Computed values

crystal  system  theory  remark  result
clean ruthenium (0001) surface  reaction HfCp2Me2 → C12H15Hf* + H* (by C-H scission; HfCp2Me2 = bis(cyclopentadienyl)dimethylhafnium) at a full inhibitor layer of bis(dimethylamino)dimethylsilane (bound by SiMe2(NMe2)2 → SiC6H17N2* + ½ H2; 1.9 per nm²), less one molecule per cell,, cell footprint 1.57 nm², gas pressure set to 10 Pa  transition-state theory on optB88-vdW//r2SCAN+rVV10  not checked against measurements; with estimated vibrations  Arrhenius activation energy of the reaction from the adsorbed state (250 °C) 0.43 eV; log10 of the rate constant of the reaction from the adsorbed state in s⁻¹ (250 °C) 8.9; log10 of the reverse rate constant in s⁻¹ (250 °C) 4.7; log10 of the reaction probability per collision (250 °C) 0.0
SiO2 (amorphous, dried, strained exposed Si, 1.4 free OH/nm²)  reaction Hf(MeCp)2Me(OMe) → Hf(MeCp)2(OMe)* + Me* (opening one of the surface's Si-O bonds; Hf(MeCp)2Me(OMe) = methoxo(methyl)bis(methylcyclopentadienyl)hafnium), cell footprint 1.45 nm², gas pressure set to 10 Pa  transition-state theory on ωB97M-V//r2SCAN+rVV10  r2SCAN+rVV10 missed its lab check on sticking probabilities; a higher saddle may lie on the way; one patch of a glass that a learned potential made; the slab has a lower form  Arrhenius activation energy of the reaction from the adsorbed state (250 °C) 0.90 eV; log10 of the rate constant of the reaction from the adsorbed state in s⁻¹ (250 °C) 4.2; log10 of the reverse rate constant in s⁻¹ (250 °C) -8.7; log10 of the reaction probability per collision (250 °C) 0.0
hydroxyl-covered hexagonal La2O3(0001) (OH coverage 10.0 nm⁻²)  reaction [C6H6N]* + MoCl5 → Cl* + [C6H6N]MoCl4 at a full inhibitor layer of aniline (bound by aniline + OH* → C6H6N* + H2O; 3.3 per nm²), cell footprint 1.20 nm², gas pressure set to 10 Pa  transition-state theory on r2SCAN+rVV10  not checked against measurements; from a constrained structure, not a true saddle; the adsorbed precursor is ionized, so this holds only at about one per cell; the constraint may raise the top; the slab has a lower form; the surface has many forms, and lower ones may exist; with estimated vibrations  Arrhenius activation energy of the reaction from the adsorbed state (400 °C) 0.32 eV; log10 of the prefactor of the reaction from the adsorbed state in s⁻¹ (400 °C) 11.2; log10 of the rate constant of the reaction from the adsorbed state in s⁻¹ (400 °C) 8.8
clean molybdenum (110) surface  reaction MoO2Cl2 → MoO2Cl* + Cl* at a full inhibitor layer of CF3C2H4SH (bound by CF3C2H4SH → C3H4SF3* + ½ H2; 5.9 per nm²), cell footprint 1.54 nm², gas pressure set to 10 Pa  transition-state theory on optB88-vdW//r2SCAN+rVV10  not checked against measurements; from a constrained structure, not a true saddle; its electronic state is in doubt; the inhibitors move aside, over an unknown barrier; the rate leaves out the wait in a deeper state, so may be far too fast; the top may be a constrained point on the way into the layer; with estimated vibrations  Arrhenius activation energy of the reaction from the adsorbed state (400 °C) 3.37 eV; log10 of the rate constant of the reaction from the adsorbed state in s⁻¹ (400 °C) -13.1